Computed values

- Ge-Si bond breaking by HF(aq) in SiGe modeled as a GeF$_3$-SiH$_3$ cluster, 3 additional explicit water molecules, 1 M etchant, associative mechanism: r2SCAN-D4/SMD//B3LYP-D4 (remark: this method missed its lab check; the change with temperature is unreliable; ωB97M-V's barriers for Ge and SiGe are far above those from measured etch rates) log10 of the Eyring rate per bond in s⁻¹ (80 °C, 1 mol/L of etchant) -10.9
- Si(100)-(2×1), with one Cl on each dimer atom, etch step (*Si)SiCl3 + *Si-Cl → *Si-*Si + SiCl4(g), where the two that stay were already bonded before the step (SiCl4 leaving, with a neighbour's Cl; once the site has reacted with 2 HCl), 1.18 nm² cell: r2SCAN+rVV10 (remark: includes the strain of a crowded layer) Si-Cl distance at the transition state (a bond that the reaction forms) 2.33 Å, Si-Cl distance at the transition state (a bond that the reaction breaks) 2.22 Å, Si-Si distance at the transition state (a bond that the reaction breaks) 3.61 Å, lower bound on the transition state's imaginary frequency 135 cm-1
- substitutional fluorine impurity (F_O) in amorphous InGaZnO$_4$, O site originally coordinated by Ga (1.83 Å) and two Zn (1.93, 1.96 Å), E$_F$ at the CBM, referenced to ½F$_2$ and ½O$_2$: HISS (remark: a learned potential made the glass; not checked against measurements; one site in one model; the ion has left its site, so it's more like an interstitial near a neutral vacancy) formation energy (charge -1) 0.47 eV
- sapphire (alumina), S dopant on an O site, spin magnetic moments of 0 and 1 μB in charge states +2 and +1, respectively: HISS (remark: one charge is never the lowest (negative U); this method missed its lab check) transition level above valence band (+2/+1) 2.48 eV, transition level below conduction band (+2/+1) 6.96 eV
- silver (Ag) (space group Fm-3m), hop of a single Zr impurity into an adjacent Ag vacancy, jump vector (0, 0.5, 0.5) in fractional coordinates, jump length 2.9 Å: RPBE + a wind-force scattering model (remark: the same calculation in r2SCAN missed its lab check; may depend on the cell's size) electron-wind coefficient K, the wind's effective charge times the resistivity (negative if pushed along the electron flow) (current along the jump) -652 μΩ cm
- rutile TiO$_2$/SnO$_2$ (100) superlattice, alternating 1 and 3 cation layers, zero stress, space group P2, axes of the ideal rutile cell: LDA (remark: the same calculation in PBEsol on the r2SCAN+rVV10 structure missed its lab check) optical permittivity along a 4.75, optical permittivity along b 4.79, optical permittivity along c 5.30
- trilayer with MoSe$_2$ as the bottom and middle layers, WSe$_2$ as the top layer and AbA CaC AcA stacking order, sites labeled bottom to top, uppercase for anions and lowercase for cations, strained to the same lattice parameter: HSE06-D3(BJ) on r2SCAN+rVV10 geometries (remark: not checked against measurements) electrostatic potential step (vacuum above minus below) 75.4 mV, out-of-plane 2D polarization (positive upward) 0.668 pC/m
- reaction Co(Me-amd)* → Co* + Me-amd* on Al/Co-terminated CoAl(110), Me-amd: N,N'-dimethylacetamidinate: optB88-vdW//rev-vdW-DF2 (remark: the same calculation in rev-vdW-DF2 missed its lab check; the program warned about an electronic state) activation barrier from the adsorbed reactant 0.18 eV